Computed values

When the splitting of surface-bound SiOC(CH₃)(CHC(CH₃)(O)) into surface-bound acac and one Si adatom on the (100) face of Ir (acac: acetylacetonate) is calculated with rev-vdW-DF2 (remark: not checked against measurements), the reaction energy at infinite separation of the adsorbed species is -0.27 eV.
When an S atom (in F3S; bonded to 3 F, and to C of the surface) of reacted SF4 (split into CH3F3S (with CH3 from the slab, with no bond to the surface) and F (on Si)) on silylated SiO₂ (α-cristobalite, (101) face) with 2.4 –OSi(CH₃)₃ and 2.4 residual OH per nm² (surface coverage 0.61 nm⁻²) is calculated with PBEsol ΔSCF on r2SCAN+rVV10 geometries (remark: its lab check passed, but had no case like this; one of several forms of this termination; other products may be lower), the S 2p3/2 core-level binding energy (CLBE, from the surface's pre-adsorption vacuum level, aligned to one measured peak) is 173.10 eV.
When H elimination from AlH₃(N(CH₃)₃)* on Mo(110) precovered by 10.7 F/nm², yielding AlH₂(N(CH₃)₃)* + H* (slab cell with a surface area of 1.12 nm²) is calculated with r2SCAN+rVV10//rev-vdW-DF2 (remark: the same calculation in rev-vdW-DF2 missed its lab check on clean surfaces' barriers; the layer has a lower arrangement that the search missed; the layer rearranges into a higher form than its reference, and a lower one may exist), the transition-state energy relative to the gas-phase reactant is -3.64 eV and the ΔE_a,app (covered − clean), with gas-phase reference states is 0.24 eV.
We ran PBEsol on HSE06 geometries on N on O's site next to interstitial Cu in monoclinic HfO2 (P21/c) (charge -1, spin 1/2, on the O site with 4 Hf at a mean 2.20 Å, about C1 symmetry, nucleus: O with 1 Cu at 1.97 Å and 3 Hf at 2.10 to 2.20 Å, 1.97 Å from the atom with the most spin) (remark: this charge is never the stable one) and found that its ¹⁷O isotropic hyperfine coupling constant is -19.1 MHz, its uniaxial hyperfine constant b of the oxygen-17 nucleus (A∥ = a + 2b) is -10.1 MHz, its C_Q(¹⁷O) is -2.19 MHz and its spin density integrated over the atom's Voronoi cell is 0.065 electrons.
When SiF₄ adsorbate on Si(110) with a complete Si–H termination layer (molecular adsorption, coverage 0.80 nm⁻²) is calculated with ωB97M-V//r2SCAN+rVV10 (remark: not checked against measurements), the adsorption energy E_ads (negative = exothermic) is -0.20 eV.
When N/Ru(101̄0) (single adatom) is calculated with GGA-PBEsol (remark: the same calculation in r2SCAN+rVV10 missed its lab check on barriers), the activation energy for adatom hopping along the easiest direction is 0.682 eV.
We ran HSE06 ΔSCF on r2SCAN geometries on an O atom (neighbours Ga at 1.89 Å (which has 5 O), In at 2.15 Å (5 O), In at 2.16 Å (6 O); 2.78 Å from the defect) at interstitial H (charge -1; as H on metal; nearest metals Zn at 1.9 Å, In at 1.9 Å, Zn at 2.1 Å, Zn at 2.2 Å and In at 3.4 Å) in amorphous phase of In-Ga-Zn-O with 2:1:3 cation stoichiometry (remark: not checked against measurements; a learned potential made the glass; usually not the lowest form at this charge; includes a lasting rearrangement of the glass; without the cell's charged background, about 0.2 eV higher per unit of positive charge) and found that its O 1s core-level binding energy shift relative to the O average in the defect-free film is -0.65 eV.
We ran r²SCAN on a Ga atom (bonded to 4 O; 3.60 Å from the defect) at an O vacancy holding one H (charge -1; as H on metal; the missing O was bonded to 1 In and 2 Ga; nearest metals Ga at 1.8 Å, In at 2.1 Å, Ga at 2.1 Å, Ga at 3.4 Å and Ga at 3.6 Å) in In-Ga-O in the amorphous phase (In:Ga at. ratio 1:5) (remark: not checked against measurements; a learned potential made the glass; metals trap two of the electrons, and in HSE06 such forms are almost never as stable as charge +1; without the cell's charged background, about 0.2 eV higher per unit of positive charge; with the core hole its sign may differ) and found that its Ga 1s BE shift (initial state only) vs. mean Ga BE of the defect-free film is -0.27 eV and its Ga 1s binding energy shift in the initial-state approximation, relative to the same atom without the defect is -0.05 eV.